Calculated properties

crystal, space group, system, functional, result
orthorhombic PbO₂, Pnma, +1% uniaxial strain along [010], r²SCAN, largest Pb–ligand distance in the first coordination shell 2.329 Å; avg. transverse strain ε_T -0.351 %
Pb4Sn3S7, Imm2, -, r²SCAN, largest Pb–ligand distance in the first coordination shell 3.015 Å
massicot (PbO), -, +1.6% uniaxial strain along [001], HSE06+D3, largest Pb–ligand distance in the first coordination shell 2.491 Å; avg. transverse strain ε_T -0.559 %
orthorhombic Pb₆S₂SeTe₃, Pmmm, -0.75% biaxial strain in the (001) plane, HSE, largest Pb–ligand distance in the first coordination shell 3.214 Å; strain component in the direction normal to (001) 0.504 %